BiSbSTe2 (space group R3m), 2D form, 3-layer-thick film
functional: MS2
remark: doubtful
work function Φ: 4.04 eV

Si6C5Ge (space group R3), P_{Ge}, 1 out of 4
functional: PBEsol
lattice parameter a: 5.548 angstrom
cell parameter along the c axis: 15.79 angstrom
average of the 4 shortest interatomic distances from the doping site: 2.198 angstrom
relative change in volume per atom: -0.791 %